Simulation summary

Crystal & Symmetry & Case & Theory & net spin magnetic moment per cell [μB] & Largest on-site spin moment [μB] \\
\hline
ordered Si$_{2.5}$Ge$_{0.5}$N$_{4}$ & Pm & C at the N position (site 5 of 8), 1 of 16 replaced & PBEsol & 0.999 & 0.341 \\